Q: What does optB86b-vdW give for HfSnO₄ (I4₁/a) (remark: doubtful: the cell and its end members may not have kept one structure)?
A: The ΔH_mix relative to HfO₂ (P42/nmc) and SnO₂ (P42/nmc) is -18.03 meV atom⁻¹.